Simulation summary

TiTa₂Ge₆, slab model of the (001) surface, thickness ≈ 14 Å, indexed as {0001} in the underlying hexagonal cell by PBEsol -> calculated band gap 0.00 eV